DFT results

[ΔSCF r2SCAN] ClV⁺ in 3C-SiC at (+2, 0, −2)% strain: photon energy of the ZPL = 0.6394 eV
[our DFT code (HSE06)] hexagonal BN with strain components (−0.5%, 0%) and with the B(1,2) and N(0,1) atoms replaced by C, the N(0,2) atom by O and the B(1,1) atom by Be: photon energy of the ZPL = 3.632 eV, Huang–Rhys vibronic coupling parameter S = 1.49, excited-to-ground-state difference in static dipole moment (Δμ) = 3.43 D, E_triplet − E_GS = 3.03 eV
[VASP (PBE, k-mesh)] OV⁰ in 3C-SiC at (0, 0, −2)% strain: photon energy of the ZPL = 1.047 eV, Huang–Rhys vibronic coupling parameter S = 1.22, radiative decay lifetime = 71.6 ns
[ΔSCF r2SCAN] NV⁻ in diamond at (−0.4, −0.4, 0)% strain: photon energy of the ZPL = 1.904 eV